Crystal, System, Method, Remark, Thermochemical reaction threshold ΔE(0 K) [eV]
the gas-phase ion-pair formation e⁻ + GeEt4 → GeEt3⁺ + C2H5⁻ + e⁻, -, CCSD(T)//ωB97X-D3(BJ), not checked against measurements, 9.68
gas-phase dissociative electron attachment e⁻ + VEt4 → VEt3 + C2H5⁻, -, r2SCAN-D4//ωB97X-D3(BJ), not checked against measurements, 2.41
gas-phase dissociative electron attachment e⁻ + Co(NMe2)2 → Co(NMe2)⁻ + NMe2, -, CCSD(T)//ωB97X-D3(BJ), not checked against measurements, 2.13
gas-phase dissociative ionization e⁻ + IrCp(vtms)(CO) → IrCp(CO)⁺ + SiMe3(vinyl) + 2 e⁻, vtms: vinyltrimethylsilane, PBE0-D3(BJ)//ωB97X-D3(BJ), not checked against measurements, 9.74
gas-phase ion-pair formation e⁻ + Co(EtCp)(OH) → Co(OH)⁺ + EtCp⁻ + e⁻, -, r2SCAN-D4//ωB97X-D3(BJ), not checked against measurements, 9.92
the gas-phase dissociative ionization e⁻ + SiH3(NsBu2) → SiH2(NsBu2)⁺ + H + 2 e⁻, -, CCSD(T)//ωB97X-D3(BJ), not checked against measurements, 9.70
the gas-phase dissociative ionization e⁻ + MoCl5(thf) → MoCl4(thf) + Cl⁺ + 2 e⁻, thf: tetrahydrofuran, PBE0-D3(BJ)//ωB97X-D3(BJ), not checked against measurements, 14.80
gas-phase ion-pair formation e⁻ + Nb(NMe2) → Nb⁻ + NMe2⁺ (rearranged) + e⁻, -, r2SCAN-D4//ωB97X-D3(BJ), not checked against measurements; an atom's spin-orbit lowering may be too small, 8.86
the gas-phase dissociative ionization e⁻ + Nb(iPr)F4 → Nb(iPr)F3 + F⁺ + 2 e⁻, -, PBE0-D3(BJ)//ωB97X-D3(BJ), not checked against measurements, 22.69
gas-phase dissociative electron attachment e⁻ + MgCp(CF3) → MgCp + CF3⁻, -, B2GP-PLYP-D3(BJ)//ωB97X-D3(BJ), not checked against measurements, 1.26
gas-phase dissociative electron attachment e⁻ + GeMe(OMe)2 → Ge(OMe)2⁻ + CH3, -, CCSD(T)//ωB97X-D3(BJ), not checked against measurements, 0.75
gas-phase dissociative ionization e⁻ + S(OiPr)2 → S(OiPr)⁺ + OiPr + 2 e⁻, -, PBE0-D3(BJ)//ωB97X-D3(BJ), not checked against measurements, 10.99
gas-phase dissociative electron attachment e⁻ + Te(NHMe)(NEtMe) → Te(NEtMe) + NHMe⁻, -, r2SCAN-D4//ωB97X-D3(BJ), not checked against measurements, 1.48
gas-phase dissociative electron attachment e⁻ + AsMe2(NEtMe) → AsMe2 + NEtMe⁻, -, PBE0-D3(BJ)//ωB97X-D3(BJ), not checked against measurements, 1.78
gas-phase dissociative electron attachment e⁻ + BMe2(OPh) → BMe2⁻ + OPh, -, B2GP-PLYP-D3(BJ)//ωB97X-D3(BJ), not checked against measurements; spin-contaminated, 5.25
gas-phase ion-pair formation e⁻ + Hf(SiCl3)(NMe2)3 → Hf(SiCl3)(NMe2)2⁺ (rearranged) + NMe2⁻ + e⁻, -, r2SCAN-D4//ωB97X-D3(BJ), not checked against measurements, 8.89